## Bi1 Cu1 Se1 Te1 [Pmc2₁, #26]
revPBE results
remark: doubtful: the gap is so narrow that the bands may be crossed or inverted
calculated band-gap energy: 0.12 eV